compound, symmetry, case, theory, remark, top zone-centre optical mode [1/cm]
Sr2AuO2Cl, R-3m, same cell size and shape as Sr2AuO2Br, r2SCAN, without LO-TO splitting, 581